Simulation summary

PBE+D3(BJ) gives InSbSe2Te [R3m] a lowest zone-center optical phonon frequency (negative if imaginary) of 48.93 1/cm.
DFT-LDA gives ScSb (scandium antimonide) [Fm-3m] (with the lattice vectors of ScSe) an incompressibility of 173 GPa.